DFT results

Compound  Space group  Functional  ε2 at 0.5 eV excluding the intraband (Drude) term  ε2 at 0.75 eV excluding the intraband (Drude) term  ε2 at 1 eV excluding the intraband (Drude) term  ε2 at 1.25 eV excluding the intraband (Drude) term  ε2 at 1.5 eV excluding the intraband (Drude) term  ε2 at 2 eV excluding the intraband (Drude) term
Ti2AuB2  Cmmm  DFT-r2SCAN  45  27  23  21  18  19
BaMgAu4In2  R-3m  DFT-r2SCAN  53  33  32  28  22  22